Computed values

- Rb3KTe2 (P-4m2): r2SCAN+rVV10 shifted to the HSE06 gap direct optical absorption onset E_onset at 1 μm⁻¹ 2.96 eV, calculated absorption edge offset above Eg 0.25 eV, direct optical absorption onset E_onset at 10 μm⁻¹ 3.57 eV, linear absorption coefficient (direct transitions, 589 nm) 0.00 per μm, ideal solar cell efficiency η (thickness L = 0.5 μm, direct absorption) 4.6 %
- SrMgCo2F8 (P2/m, No. 10): r2SCAN+U shifted to the HSE06 gap direct optical absorption onset E_onset at 1 μm⁻¹ 5.30 eV, calculated absorption edge offset above Eg 0.11 eV, direct optical absorption onset E_onset at 10 μm⁻¹ 7.37 eV, linear absorption coefficient (direct transitions, 589 nm) 0.00 per μm, ideal solar cell efficiency η (thickness L = 0.5 μm, direct absorption) 0.0 %
- Cs2HPO3 (Pnma, No. 62): r2SCAN shifted to the HSE06 gap direct optical absorption onset E_onset at 1 μm⁻¹ 6.68 eV, calculated absorption edge offset above Eg 0.15 eV, direct optical absorption onset E_onset at 10 μm⁻¹ 7.34 eV, linear absorption coefficient (direct transitions, 589 nm) 0.00 per μm, ideal solar cell efficiency η (thickness L = 0.5 μm, direct absorption) 0.0 %
- NiTi2O2(PO4)2 (P21/c, No. 14): r2SCAN+U shifted to the HSE06 gap direct optical absorption onset E_onset at 1 μm⁻¹ 4.78 eV, calculated absorption edge offset above Eg 0.12 eV, direct optical absorption onset E_onset at 10 μm⁻¹ 5.05 eV, linear absorption coefficient (direct transitions, 589 nm) 0.00 per μm, ideal solar cell efficiency η (thickness L = 0.5 μm, direct absorption) 0.0 %
- BaUSi2O8 (Cmcm, No. 63): r2SCAN shifted to the HSE06 gap direct optical absorption onset E_onset at 1 μm⁻¹ 4.97 eV, calculated absorption edge offset above Eg 0.35 eV, direct optical absorption onset E_onset at 10 μm⁻¹ 5.46 eV, linear absorption coefficient (direct transitions, 589 nm) 0.00 per μm, ideal solar cell efficiency η (thickness L = 0.5 μm, direct absorption) 0.0 %
- K4Y3ScS8 (R-3m): r2SCAN+rVV10 shifted to the HSE06 gap direct optical absorption onset E_onset at 1 μm⁻¹ 3.69 eV, calculated absorption edge offset above Eg 0.60 eV, direct optical absorption onset E_onset at 10 μm⁻¹ 3.91 eV, linear absorption coefficient (direct transitions, 589 nm) 0.00 per μm, ideal solar cell efficiency η (thickness L = 0.5 μm, direct absorption) 0.9 %
- K2Ti(IO3)6 (R-3, No. 148): r2SCAN shifted to the HSE06 gap direct optical absorption onset E_onset at 1 μm⁻¹ 4.15 eV, calculated absorption edge offset above Eg 0.14 eV, direct optical absorption onset E_onset at 10 μm⁻¹ 4.17 eV, linear absorption coefficient (direct transitions, 589 nm) 0.00 per μm, ideal solar cell efficiency η (thickness L = 0.5 μm, direct absorption) 0.0 %
- BaVSi2O7 (I4/m): r2SCAN+U shifted to the HSE06 gap direct optical absorption onset E_onset at 1 μm⁻¹ 4.31 eV, calculated absorption edge offset above Eg 0.12 eV, direct optical absorption onset E_onset at 10 μm⁻¹ 6.57 eV, linear absorption coefficient (direct transitions, 589 nm) 0.00 per μm, ideal solar cell efficiency η (thickness L = 0.5 μm, direct absorption) 0.0 %
- zircon-type NbBO4: r2SCAN shifted to the HSE06 gap direct optical absorption onset E_onset at 1 μm⁻¹ 4.45 eV, calculated absorption edge offset above Eg 0.21 eV, direct optical absorption onset E_onset at 10 μm⁻¹ 4.75 eV, linear absorption coefficient (direct transitions, 589 nm) 0.00 per μm, ideal solar cell efficiency η (thickness L = 0.5 μm, direct absorption) 0.0 %
- Mg2TiO2(BO3) (Pbam, No. 55): r2SCAN+U shifted to the HSE06 gap direct optical absorption onset E_onset at 1 μm⁻¹ 3.71 eV, calculated absorption edge offset above Eg 0.93 eV, direct optical absorption onset E_onset at 10 μm⁻¹ 4.75 eV, linear absorption coefficient (direct transitions, 589 nm) 0.00 per μm, ideal solar cell efficiency η (thickness L = 0.5 μm, direct absorption) 1.3 %
- inverse spinel dizinc stannate (Imma, No. 74): r2SCAN shifted to the HSE06 gap direct optical absorption onset E_onset at 1 μm⁻¹ 3.85 eV, calculated absorption edge offset above Eg 1.03 eV, direct optical absorption onset E_onset at 10 μm⁻¹ 4.48 eV, linear absorption coefficient (direct transitions, 589 nm) 0.00 per μm, ideal solar cell efficiency η (thickness L = 0.5 μm, direct absorption) 0.8 %
- FrMn(SeO4)2 (C2/m, No. 12): r2SCAN+U shifted to the HSE06 gap direct optical absorption onset E_onset at 1 μm⁻¹ 3.73 eV, calculated absorption edge offset above Eg 0.94 eV, direct optical absorption onset E_onset at 10 μm⁻¹ 3.79 eV, linear absorption coefficient (direct transitions, 589 nm) 0.00 per μm, ideal solar cell efficiency η (thickness L = 0.5 μm, direct absorption) 0.5 %
- FrGaO2 (Ima2, No. 46): r2SCAN shifted to the HSE06 gap direct optical absorption onset E_onset at 1 μm⁻¹ 4.70 eV, calculated absorption edge offset above Eg 0.18 eV, direct optical absorption onset E_onset at 10 μm⁻¹ 5.47 eV, linear absorption coefficient (direct transitions, 589 nm) 0.00 per μm, ideal solar cell efficiency η (thickness L = 0.5 μm, direct absorption) 0.0 %
- α-Cs2MoO4 (Pnma): r2SCAN shifted to the HSE06 gap direct optical absorption onset E_onset at 1 μm⁻¹ 6.19 eV, calculated absorption edge offset above Eg 0.00 eV, direct optical absorption onset E_onset at 10 μm⁻¹ 6.23 eV, linear absorption coefficient (direct transitions, 589 nm) 0.00 per μm, ideal solar cell efficiency η (thickness L = 0.5 μm, direct absorption) 0.0 %
- Ba5Er2Al2ZrO13 (P63/mmc, No. 194): r2SCAN shifted to the HSE06 gap (remark: 4f levels left out) direct optical absorption onset E_onset at 1 μm⁻¹ 4.30 eV, calculated absorption edge offset above Eg 0.39 eV, direct optical absorption onset E_onset at 10 μm⁻¹ 6.15 eV, linear absorption coefficient (direct transitions, 589 nm) 0.00 per μm, ideal solar cell efficiency η (thickness L = 0.5 μm, direct absorption) 0.0 %
- Sc2ZrF11 (Ibam, No. 72): r2SCAN shifted to the HSE06 gap direct optical absorption onset E_onset at 1 μm⁻¹ 2.94 eV, calculated absorption edge offset above Eg 0.18 eV, direct optical absorption onset E_onset at 10 μm⁻¹ 3.15 eV, linear absorption coefficient (direct transitions, 589 nm) 0.00 per μm, ideal solar cell efficiency η (thickness L = 0.5 μm, direct absorption) 4.8 %